Calculated properties

At the LAK on r²SCAN geometries level, an O atom (neighbours Zn at 1.83 Å (which has 3 O), Zn at 2.07 Å (4 O), Zn at 2.08 Å (4 O), Zn at 2.09 Å (4 O); 2.38 Å from the defect) at an O vacancy (charge +2; the missing O was bonded to 1 In and 3 Zn; nearest metals Zn at 2.1 Å, Zn at 2.3 Å, In at 2.6 Å, Zn at 2.9 Å and Zn at 2.9 Å) in In-Zn-O in the amorphous phase (In:Zn at. ratio 1:2) (remark: such values missed their lab check; a learned potential made the glass) shows a quadrupole coupling C_Q of ¹⁷O of 3.96 MHz and a field-gradient asymmetry η of 0.37.
At the r²SCAN level, an O atom (bonded to 4 In; 3.74 Å from the defect) at interstitial H (charge -1; as a hydroxyl; nearest metals In at 2.5 Å, In at 2.6 Å, In at 2.7 Å, Ga at 2.8 Å and Ga at 3.1 Å) in amorphous In-Ga oxide (In:Ga = 2:1) (remark: such values missed their lab check; a learned potential made the glass; metals trap two of the electrons, and in HSE06 such forms are almost never as stable as charge +1; includes a lasting rearrangement of the glass) shows a quadrupole coupling C_Q of ¹⁷O of 1.62 MHz and a field-gradient asymmetry η of 0.26.